Computed values

compound  symmetry  functional  remark  highest Γ-point phonon frequency [cm⁻¹]
InSbTe2  R3m  r²SCAN+rVV10  without LO-TO splitting  148